Simulation summary

## Na2BSO4F3 (P-1)
r2SCAN+rVV10 results
self-trapped hole (STH) level above E_v: 2.93 eV
stabilisation energy of the self-trapped hole relative to the delocalised hole: 1.25 eV

## ordered Hf0.5Zr1.5S3 (C2/m)
r2SCAN+rVV10 results
formation energy: -1.86 eV per atom

## Pb8Sn7RuTe16 (Cm)
DFT-HSE06 results
computed bandgap: 0.25 eV

## CoAl3 (C2/m), O_{i}
DFT-r2SCAN results
binding energy of an extra oxygen atom to the host lattice: 3.12 eV
partial atomic volume of a single added O atom: 5.0 Å3
change in the cell's net magnetic moment due to a single oxygen interstitial: 0.00 μ_B

## Mg2CdSe3 (Cmc21), neutral Se vacancy, Se-rich
r2SCAN+rVV10 results
defect formation energy: 3.48 eV

## CuMgGaTe3 (Cm)
r2SCAN+rVV10 results
G: 20 GPa
modulus of elasticity: 53 GPa

## Ta2Nb2Pd (I4/mmm), (107) surface plane
DFT-r2SCAN results
work function φ: 4.22 eV

## ScRhO3 (P21/c)
DFT-r2SCAN results
V/N: 10.4 Å³/atom

## MgSi (P21/m), dilute Co solute
DFT-PBEsol results
Co solution enthalpy: -0.01 eV
solution energy of Co referenced to its chemical potential at saturation: 1.73 eV
ΔV per Co atom: -3.9 Å3

## Na2CdSiO4 (Pc)
DFT-HSE06 results
computed bandgap: 4.18 eV

## Ag2CuSbS4 (I-42m), (102) surface plane
DFT-r2SCAN results
work function φ: 5.65 eV

## Mg2AsN3 (Imm2)
DFT-r2SCAN results
formation energy: -0.57 eV per atom

## La3U2O10 (Cm), neutral Vac_{O}
r2SCAN+U results
net moment change per monovacancy (ΔM_vac): 2 μ_B

## CaFeO(AsO4) (P-1)
r2SCAN+U results
V/N: 12.1 Å³/atom

## Cu2SiTeSe2 (Imm2)
DFT-r2SCAN results
mass density: 5.42 g/cm3
energy relative to the most stable decomposition products: 21 meV per atom

## TiRhCu2 (I4/mmm), (001) surface plane
r2SCAN+rVV10 results
surface energy: 2.54 J m⁻²